Crystal  Space group  Case  Theory  Remark  Result  measured
chalcopyrite copper indium diselenide  #122  -  LDA  doubtful: it includes the strain energy of another functional's geometry  energy of formation -0.40 eV per atom  formation enthalpy = -200 kJ/mol
Cd3S2Te  P63mc  -  PBEsol  -  energy of formation -0.50 eV per atom  -
Rb2AsGeH  P21/m  -  SG4  -  volume 27.8 Å³ per atom  -
BaRuN3  C2/m  -  r²SCAN  doubtful  energy of formation -0.35 eV per atom  -
FePtNi4  #65  -  PBEsol  -  density of states within about 0.2 eV of the Fermi level 1.025 states/eV per atom; spin polarisation near the Fermi level -68.12 %; largest spin moment on one atom 2.886 μB  -
Y6As5S  #12  -  r2SCAN-L  doubtful: it includes the strain energy of another functional's geometry  energy of formation -1.84 eV per atom  -
Rb2I3BrF2  Amm2  Amm2 order with 0% unlike pairs  r²SCAN  -  mean electron mass 0.41 electron masses  -
IrAu7  #225  -  LDA  -  density of states within about 0.2 eV of the Fermi level 0.576 states/eV per atom  -
PtPd3Ni4  #139  -  HSE06  doubtful  energy of formation -0.25 eV per atom  -
dicalcium ruthenate (Ca2RuO4)  #139  -  HSE06  -  calculated band gap 0.00 eV  -
FrRb2VTe4  I-42m  on the lattice of FrRb2TaTe4  PBEsol  -  hole mass (harmonic mean over directions) 0.751 m_e  -
Cu2AsCl  #156  at a pressure of 3 GPa  r²SCAN  -  change in volume -3.824 %  -
La2Ni3ZnSb4  #115  -  PET-OMat-S (machine-learned potential)  -  lowest optical phonon at the zone centre (negative if imaginary) -49.24 cm⁻¹  -
WIr2Co  #38  -  MACE-MPA-0 (machine-learned potential)  -  shear modulus (Hill average) 189.3 GPa; Young's modulus (Hill average) 483.1 GPa; Poisson's ratio (Hill average) 0.276; longitudinal speed of sound in a polycrystal 5.701 km/s; transverse speed of sound in a polycrystal 3.170 km/s; elastic Debye temperature 437.9 K  -
indium(III) oxide (In2O3)  #36  (001) plane strained biaxially by -3%  PBEsol  doubtful  hole mass (harmonic mean over directions) 2.336 m_e  -
SbS3  #63  -  r2SCAN+D3(BJ)  -  volume 21.8 Å³ per atom  -